DFT results

As2 Ge1 Te4 (space group Pnma, No. 62) by r²SCAN+rVV10 => largest phonon frequency in the Brillouin zone 203 cm⁻¹, highest LO phonon frequency at Γ 203 cm⁻¹, mean vibrational frequency 105 cm⁻¹, Θ_D from the first moment of the phonon DOS 201 K, largest phonon band gap 0 cm⁻¹, zero-point energy correction 19.5 meV/atom
Ag1 Cd2 Ga1 S4 (space group I-42m, No. 121) by r2SCAN meta-GGA => mean onsite force constant of the silver atoms 42 N/m, mean onsite force constant of the cadmium atoms 95 N/m, mean onsite force constant of the gallium atoms 178 N/m, mean onsite force constant of the sulfur atoms 137 N/m
Cu2 Mg1 Sn1 Te4 (space group I-42m, No. 121) by r²SCAN+rVV10 => Cu c-axis RMS displacement at 298 K 0.145 angstrom, 298 K rms displacement ⟨u_⊥c²⟩^(1/2) of copper atoms 0.140 angstrom, Mg c-axis RMS displacement at 298 K 0.134 angstrom, 298 K rms displacement ⟨u_⊥c²⟩^(1/2) of magnesium atoms 0.133 angstrom, Sn c-axis RMS displacement at 298 K 0.105 angstrom, 298 K rms displacement ⟨u_⊥c²⟩^(1/2) of tin atoms 0.117 angstrom
Ca1 Sb2 Te4 (space group R-3m, No. 166) by r²SCAN+rVV10 and r²SCAN => band center of the strongest IR absorption 61 cm⁻¹, intensity of the strongest IR band 1210 km/mol, total integrated IR intensity 3511 km/mol, highest polar longitudinal optical phonon frequency 226 cm⁻¹
Fe1 Na1 O4 P1 (space group Pnma, No. 62) by r²SCAN+U and HSE06 => ε(0) 10.5
Na1 Nd1 Se2 (space group R-3m, No. 166), for T = 300 K by r²SCAN+rVV10 => frequency below which phonons contribute 50% of κ_L 66 cm⁻¹, frequency below which phonons contribute 90% of κ_L 133 cm⁻¹
Ag2 Au3 (space group I4/mmm, No. 139) by r2SCAN meta-GGA => a-axis plasma energy 8.9 eV, plasma frequency ω_p along c 7.5 eV
tetragonal W5Si3 by r2SCAN meta-GGA => thermal expansion coefficient along the a axis at 300 K 4.4 ppm/°C, thermal expansion coefficient along the b axis at 300 K 4.4 ppm/°C, linear thermal expansion coefficient along the c axis at 300 K 11.2 ppm/°C
chalcopyrite MgSiN2 (space group I-42d), at 600 K by r2SCAN meta-GGA => κ_L,a 29 W/m·K, lattice contribution to the b-axis thermal conductivity 29 W/m·K, c-axis phonon thermal conductivity k_ph 25 W/m·K
Co1 H10 O16 P4 (space group P-1, No. 2) by r²SCAN+U+rVV10 => total magnetic moment per atom 0.10 Bohr magnetons per atom
CaMgNiF6 (space group P-31c) by r²SCAN+U => mean onsite force constant of the calcium atoms 142 N/m, mean onsite force constant of the magnesium atoms 206 N/m, mean onsite force constant of the nickel atoms 252 N/m, mean onsite force constant of the fluorine atoms 114 N/m
B1 S2 Tl1 (space group R-3m, No. 166), for T = 300 K by r2SCAN meta-GGA => phonon frequency below which 50% of the heat is carried for a grain size of 100 nm 123 cm⁻¹, phonon frequency below which 90% of the heat is carried for a grain size of 100 nm 309 cm⁻¹
Ir1 Sb2 (space group P21/c, No. 14), for T = 300 K by r2SCAN meta-GGA => single-grain lattice thermal conductivity κ_l (a axis, 100 nm grain) 8.2 W/m·K, grain-interior phonon thermal conductivity parallel to b at 100 nm grain size 9.6 W/m·K, c-axis κ_ph within one 100 nm crystallite 8.9 W/m·K
V(CO3)2 (space group P21/c), at 300 K by r²SCAN+U => phonon frequency below which 50% of the heat is carried for a grain size of 100 nm 92 cm⁻¹, phonon frequency below which 90% of the heat is carried for a grain size of 100 nm 261 cm⁻¹
B2 Bi1 Ca1 Ga1 O7 (space group Cmm2, No. 35) by r2SCAN meta-GGA => heat capacity per unit mass at constant volume and 298 K 0.439 J/g·K
NiTi3V2(PO4)6 (space group R3) by r²SCAN+U => heat capacity per unit mass at constant volume and 298 K 0.667 J/g·K